Computed values

ωB97X-D3(BJ) predicts that the gas-phase protolysis WO2Cl2 + (CH3)3CNH2 → WO2((CH3)3CNH)Cl + HCl has a newly formed W–N bond distance in product 1 of 1.92 Å, a Mayer bond order of the new W-N bond in the first product of 1.20, a first product's Hirshfeld charge on tungsten of 0.77 e, a newly formed H–Cl bond distance in product 2 of 1.28 Å and a H-Cl Mayer BO (bond formed, product 2) of 0.99.
B3LYP-D4/C-PCM gives the second transition state in the aqueous cleavage of the W-N bond of WO2(OH)-NHWO2OH (a cluster model of the oxidised surface of a nitride of W) by HF2⁻ (3 further explicit waters, etchant at 1 mol/L, a path on which the metal first binds the new group; at this point: W-N breaks) a W(central)–N(leaving) bond length of 3.218 Å and an absolute value of the imaginary frequency of 61 1/cm.